Calculated properties

When BaGa<sub>2</sub>SiN<sub>4</sub> (space group No. 121) is calculated with PBEsol, the C33 is 151.4 GPa, the C44 is 69.35 GPa, the Poisson's ratio (Voigt–Reuss–Hill average) is 0.320, the polycrystalline longitudinal elastic wave velocity v<sub>l</sub> is 6.198 km/s, the transverse elastic wave velocity in the polycrystal is 3.189 km/s and the Debye characteristic temperature from elastic data is 454.4 K.